Simulation summary

Bi2 Li3 Y1 (P-3m1, #164) | HSE | calculated band gap: 0.06 eV
thallium vanadium sulfide (I-43m, #217) | HSE | calculated band gap: 2.73 eV; vs experiment: optical gap 1.8 eV (optical transmittance edge)
Ag1 Lu1 Se2 (I4_1md, #109) | HSE | calculated band gap: 1.44 eV
HoAgSe2 (R3m) | HSE (remark: 4f levels left out) | calculated band gap: 2.11 eV
tetratantalum hafnium pentacarbide (P6_3/mmc, #194) | r²SCAN | calculated band gap: 0.00 eV
Ce1 Ru5 Ti4 (P4/m, #83) | r²SCAN | calculated band gap: 0.00 eV
Br5 Cs4 Tl1 (R-3m, #166) | DD-RSH-CAM with spin-orbit coupling | calculated band gap: 5.81 eV
Ag2 Bi2 Ca1 Sr1 (P3m1, #156) | HSE06+D3 | calculated band gap: 0.28 eV